Calculated properties

Crystal; Symmetry; System; Method; 50% thermal conductivity accumulation frequency [cm^-1]; 90% thermal conductivity accumulation frequency [cm^-1]
NdPdBi; F-43m; at 600 K; r2SCAN+rVV10; 51; 95
AgScSnS₄; Imma; at T = 300 K; r²SCAN; 33; 152
Cu₂ZnSiTeS₃; Cm; at T = 300 K; r²SCAN; 36; 59
Ca3InN3; Cmcm; at 600 K; r²SCAN; 57; 233
RbHf₂Br₉; P2/c; at T = 300 K; r2SCAN+rVV10; 18; 159
NaLa₆OsI₁₂; R3̄; at T = 300 K; r2SCAN+rVV10; 16; 63
CsZr2(AsO4)3; R-3c; at 300 K; r²SCAN; 65; 266
RbEuO₂; R3̄m; at T = 300 K; r²SCAN; 77; 146
V₃Rh; Pm3̄n; at T = 300 K; r²SCAN; 139; 246
BaGe₂F₆; C2/c; at T = 300 K; r²SCAN; 29; 139
BaYAgSe₂S; Cmcm; at T = 300 K; r2SCAN+rVV10; 42; 112
YGaO3; C2/c; at 600 K; r²SCAN; 61; 202